Within rev-vdW-DF2, the fragmentation of surface-bound Nb(cyclo[CCHCHCHCH]) into Nb and cyclo[CCHCHCHCH] adsorbates on silicon-terminated NbSi2(10-12) (remark: the surface itself rearranges; a much lower path may exist; DFT didn't follow the whole path; the saddle is mainly another motion than the bond's breaking) is found to have a Nb-C distance in the transition state (breaking bond) of 3.70 Å, a magnitude of the transition state's imaginary frequency (rigid slab) of 73 cm-1, a net Bader charge on the adsorbate in the transition state of -0.48 e and a zero-point correction to the forward barrier of -0.07 eV.